DFT results

1. bare (111)-oriented rhodium surface, surface Rh atom (bonded to 9 Rh, and to C of the adsorbate; 0.1 Å above the adsorbate-free surface's top heavy atom) beside intact adsorbed hexafluoroacetylacetone (enol), surface coverage 1.01 nm⁻²: r²SCAN on r²SCAN+rVV10 geometries Bader charge of Rh (ground state) 0.04 e, Bader charge of Rh (with the core hole, counting its charge) -0.08 e